When CaAu3Al2 (space group Pnma, orthorhombic) is calculated with r2SCAN, the magnitude of the Al quadrupole coupling constant is 4.68 MHz and the position of the highest-frequency peak in the aluminum NQR spectrum is 1.28 MHz.

We ran r2SCAN on TiVMoCo (space group P4mm, tetragonal) and found that its magnitude of the V quadrupole coupling constant is 1.56 MHz, its position of the highest-frequency peak in the vanadium NQR spectrum is 0.335 MHz, its electric field gradient V_zz at Mo is 5.22 ×10²¹ V/m², its molybdenum electric field gradient (EFG) asymmetry parameter is 0.00, its magnitude of the Mo quadrupole coupling constant is 2.78 MHz and its position of the highest-frequency peak in the molybdenum NQR spectrum is 0.833 MHz.

When HfMo2Al2 (space group P4/mbm, tetragonal) is calculated with r2SCAN, the magnitude of the Mo quadrupole coupling constant is 5.11 MHz, the position of the highest-frequency peak in the molybdenum NQR spectrum is 1.53 MHz, the electric field gradient V_zz at Al is 0.54 ×10²¹ V/m², the aluminum electric field gradient (EFG) asymmetry parameter is 0.23, the magnitude of the Al quadrupole coupling constant is 1.93 MHz and the position of the highest-frequency peak in the aluminum NQR spectrum is 0.572 MHz.

When Fr3AlGe2O7 (space group C2/c) is calculated with r2SCAN, the magnitude of the Ge quadrupole coupling constant is 42.1 MHz and the position of the highest-frequency peak in the germanium NQR spectrum is 6.84 MHz.

We ran r²SCAN+rVV10 on Ti3TaSe8 (space group R-3m) and found that its magnitude of the Ta quadrupole coupling constant is 1037 MHz and its position of the highest-frequency peak in the tantalum NQR spectrum is 222 MHz.

When NaLiB4O7 (space group Fdd2, orthorhombic) is calculated with r2SCAN, the magnitude of the Li quadrupole coupling constant is 0.053 MHz and the position of the highest-frequency peak in the lithium NQR spectrum is 0.029 MHz.

We ran r2SCAN on SrZnSi (space group P63/mmc, hexagonal) and found that its magnitude of the Zn quadrupole coupling constant is 35.2 MHz, its position of the highest-frequency peak in the zinc NQR spectrum is 10.6 MHz, its electric field gradient V_zz at Si is -0.44 ×10²¹ V/m² and its silicon electric field gradient (EFG) asymmetry parameter is 0.00.

We ran r2SCAN on VCrP2 (space group P-3m1, trigonal) and found that its magnitude of the Cr quadrupole coupling constant is 12.6 MHz, its position of the highest-frequency peak in the chromium NQR spectrum is 7.13 MHz, its electric field gradient V_zz at P is 0.54 ×10²¹ V/m² and its phosphorus electric field gradient (EFG) asymmetry parameter is 0.33.

When Ca2CuNSe (space group P4/mmm) is calculated with r2SCAN, the magnitude of the Cu quadrupole coupling constant is 58.7 MHz, the position of the highest-frequency peak in the copper NQR spectrum is 29.4 MHz, the electric field gradient V_zz at N is 4.12 ×10²¹ V/m², the nitrogen electric field gradient (EFG) asymmetry parameter is 0.00, the magnitude of the N quadrupole coupling constant is 2.04 MHz and the position of the highest-frequency peak in the nitrogen NQR spectrum is 1.53 MHz.

We ran r2SCAN on LaCu4Al2 (space group I4/mmm, tetragonal) and found that its magnitude of the Cu quadrupole coupling constant is 5.86 MHz, its position of the highest-frequency peak in the copper NQR spectrum is 3.02 MHz, its electric field gradient V_zz at Al is 0.12 ×10²¹ V/m², its aluminum electric field gradient (EFG) asymmetry parameter is 0.00, its magnitude of the Al quadrupole coupling constant is 0.435 MHz and its position of the highest-frequency peak in the aluminum NQR spectrum is 0.130 MHz.

When Pd8CuIn2 (space group C2/m, monoclinic) is calculated with r2SCAN, the magnitude of the In quadrupole coupling constant is 91.9 MHz and the position of the highest-frequency peak in the indium NQR spectrum is 15.0 MHz.

When Sr2Pd4Ge3Bi (space group P-4m2, tetragonal) is calculated with r2SCAN, the magnitude of the Bi quadrupole coupling constant is 493 MHz and the position of the highest-frequency peak in the bismuth NQR spectrum is 82.1 MHz.

When Cs2AlBS4 (space group Fddd, orthorhombic) is calculated with r²SCAN+rVV10, the magnitude of the Al quadrupole coupling constant is 3.64 MHz, the position of the highest-frequency peak in the aluminum NQR spectrum is 1.09 MHz, the electric field gradient V_zz at B is 0.095 ×10²¹ V/m², the boron electric field gradient (EFG) asymmetry parameter is 0.57, the magnitude of the B quadrupole coupling constant is 0.094 MHz and the position of the highest-frequency peak in the boron NQR spectrum is 0.049 MHz.

When C16H28N2NiO8 (space group P-1, triclinic) is calculated with r²SCAN+rVV10, the magnitude of the Ni quadrupole coupling constant is 59.3 MHz and the position of the highest-frequency peak in the nickel NQR spectrum is 29.6 MHz.

When YRhNpO6 (space group P-31c, trigonal) is calculated with r²SCAN+U, the magnitude of the O quadrupole coupling constant is 4.45 MHz and the position of the highest-frequency peak in the oxygen NQR spectrum is 1.23 MHz.

When C6H4O2NCl (space group P-1, triclinic) is calculated with r²SCAN+rVV10, the magnitude of the Cl quadrupole coupling constant is 72.7 MHz and the position of the highest-frequency peak in the chlorine NQR spectrum is 36.6 MHz.

When BaLaCu2Si2 (space group P-3m1, trigonal) is calculated with r2SCAN, the magnitude of the La quadrupole coupling constant is 19.7 MHz, the position of the highest-frequency peak in the lanthanum NQR spectrum is 4.22 MHz, the electric field gradient V_zz at Cu is 6.53 ×10²¹ V/m², the copper electric field gradient (EFG) asymmetry parameter is 0.00, the magnitude of the Cu quadrupole coupling constant is 34.7 MHz and the position of the highest-frequency peak in the copper NQR spectrum is 17.4 MHz.

When CsK2VSe4 (space group I-42m) is calculated with r²SCAN+rVV10, the magnitude of the K quadrupole coupling constant is 4.76 MHz, the position of the highest-frequency peak in the potassium NQR spectrum is 2.38 MHz, the electric field gradient V_zz at V is 0.64 ×10²¹ V/m², the vanadium electric field gradient (EFG) asymmetry parameter is 0.00, the magnitude of the V quadrupole coupling constant is 0.808 MHz and the position of the highest-frequency peak in the vanadium NQR spectrum is 0.173 MHz.

When Sr2CaWO6 (space group I4/m) is calculated with r2SCAN, the magnitude of the Ca quadrupole coupling constant is 0.530 MHz, the position of the highest-frequency peak in the calcium NQR spectrum is 0.114 MHz, the electric field gradient V_zz at W is 3.49 ×10²¹ V/m² and the tungsten electric field gradient (EFG) asymmetry parameter is 0.00.

When LiBaGaAs2 (space group C2/m, monoclinic) is calculated with r2SCAN, the magnitude of the Ba quadrupole coupling constant is 30.6 MHz, the position of the highest-frequency peak in the barium NQR spectrum is 16.3 MHz, the electric field gradient V_zz at Ga is -2.14 ×10²¹ V/m², the gallium electric field gradient (EFG) asymmetry parameter is 0.01, the magnitude of the Ga quadrupole coupling constant is 8.85 MHz and the position of the highest-frequency peak in the gallium NQR spectrum is 4.43 MHz.

We ran r2SCAN on Sr2LaTaO6 (space group P21/c, monoclinic) and found that its magnitude of the La quadrupole coupling constant is 27.5 MHz, its position of the highest-frequency peak in the lanthanum NQR spectrum is 5.62 MHz, its electric field gradient V_zz at Ta is 5.30 ×10²¹ V/m², its tantalum electric field gradient (EFG) asymmetry parameter is 0.75, its magnitude of the Ta quadrupole coupling constant is 406 MHz and its position of the highest-frequency peak in the tantalum NQR spectrum is 81.8 MHz.

We ran r2SCAN on TiTaPd4 (space group P4/mmm, tetragonal) and found that its magnitude of the Ta quadrupole coupling constant is 86.5 MHz and its position of the highest-frequency peak in the tantalum NQR spectrum is 18.5 MHz.

When Cu2ZnO4 (space group I41/a) is calculated with r2SCAN, the magnitude of the Zn quadrupole coupling constant is 5.01 MHz, the position of the highest-frequency peak in the zinc NQR spectrum is 1.50 MHz, the electric field gradient V_zz at O is -12.6 ×10²¹ V/m², the oxygen electric field gradient (EFG) asymmetry parameter is 0.21, the magnitude of the O quadrupole coupling constant is 7.78 MHz and the position of the highest-frequency peak in the oxygen NQR spectrum is 2.31 MHz.

When Zr2AsTe (space group P63/mmc) is calculated with r2SCAN, the magnitude of the As quadrupole coupling constant is 16.3 MHz, the position of the highest-frequency peak in the arsenic NQR spectrum is 8.16 MHz, the electric field gradient V_zz at Te is 2.80 ×10²¹ V/m² and the tellurium electric field gradient (EFG) asymmetry parameter is 0.00.